DFT results

Ru2Ag [P-6m2] | PET-OMat-S (machine-learned potential) (remark: without LO-TO splitting) | highest-frequency Γ mode without LO–TO splitting 283 1/cm
W2B [I4/mcm, no. 140], +4.5% uniaxial strain along [100], other dimensions held | PET-OMAD-S (machine-learned potential) | strain energy per atom 37.04 meV per atom | uniaxial stress (+ tensile, − compressive) 20.77 GPa
NaFeO6Cl [P312, no. 149] | TM | atomic volume 10.8 Å3/atom
NaCaLuH6 [P-6, no. 174] | r2SCAN (remark: without LO-TO splitting) | highest-frequency Γ mode without LO–TO splitting 1256 1/cm
ordered Cd0.8Zn0.2S [R3m, no. 160] | r2SCAN | atomic volume 24.2 Å3/atom
CaZn2Sn [Fm-3m, no. 225] | PBEsol | frequency of the lowest Γ-point optical mode (negative values denote imaginary frequencies) 109.8 1/cm | e-ph coupling constant 0.544 | 300 K electron mean free path 8.681 nm
Mg2LaCu2 [I4/mmm], on the lattice of Mg2LaPt2 | r2SCAN | ρλ along the c-axis 10.68 10⁻¹⁶ Ω m²
PbTe [P6_3/mmc, no. 194], +1.6% uniaxial strain along [11-20] | HSE06 | frequency of the lowest Γ-point optical mode (negative values denote imaginary frequencies) -28.07 1/cm
Hf4PtAg [P4/mmm, no. 123] | HSE06 | calculated VBM–CBM gap 0.00 eV
K2MgZnAu2Se4 [C222, no. 21] | r2SCAN | low-frequency dielectric constant 12.8
Ti5TaIr2 [P-4m2, no. 115] | SevenNet-l3i5 (machine-learned potential) | arithmetic mean of the Voigt and Reuss shear moduli 32.33 GPa | isotropic Young's modulus in the Voigt–Reuss–Hill (VRH) scheme 91.94 GPa | C11 236.9 GPa | C12 176.9 GPa | C13 175.2 GPa | C33 240.3 GPa
WRu4Al3 [I4/mmm, no. 139], -2.25% uniaxial strain along [100], other dimensions held | MS-PBEl | mean density of states in a window of roughly ±0.2 eV centred on EF 0.293 states/eV per atom
stannite Ag2ZnSiSe4 | PBEsol | heat of formation -0.32 eV per atom
wurtzite-derived Zn3MoN4 | HSE06 | calculated VBM–CBM gap 3.29 eV
Ta3WN4 [P-6m2, no. 187] | LDA | mean density of states in a window of roughly ±0.4 eV centred on EF 0.303 states/eV per atom
AuAgAl2 [P4/mmm, no. 123] | PBEsol (remark: without LO-TO splitting) | highest-frequency Γ mode without LO–TO splitting 321 1/cm
GePb5C2 [R3m, no. 160] | PBEsol | atomic volume 24.8 Å3/atom
LiRhSe2 [P-3m1, no. 164] | PET-OMat-S (machine-learned potential) | arithmetic mean of the Voigt and Reuss shear moduli 29.14 GPa | isotropic Young's modulus in the Voigt–Reuss–Hill (VRH) scheme 74.25 GPa | C11 124.6 GPa | C12 42.25 GPa | C13 36.11 GPa | C33 55.95 GPa
Mg2Zn3S2Te3 [Imm2, no. 44] | MACE-MPA-0 (machine-learned potential) | bulk modulus 41 GPa
In2Ga2TeSe2S [Cm] | r2SCAN+D3(BJ) | average electron effective mass 0.18 m_e
In4P2AsSb [P-42m] | PET-OMAD-S (machine-learned potential) (remark: without LO-TO splitting) | highest-frequency Γ mode without LO–TO splitting 291 1/cm
Sc2ZnAl3 [R-3m, no. 166], -0.75% biaxial strain in the (0001) plane | PET-OMat-S (machine-learned potential) | strain energy per atom 1.211 meV per atom | mean biaxial stress (tension positive) -1.467 GPa
SrPbSSe [R3m, no. 160] | LDA | atomic volume 26.9 Å3/atom
α-SnS, +1% uniaxial strain along [001] | HSE06 | calculated VBM–CBM gap 1.39 eV [lab value: unstrained SnS (Pnma): band gap 1.06 eV (single crystal, 300 K, indirect, XPS and IPES)]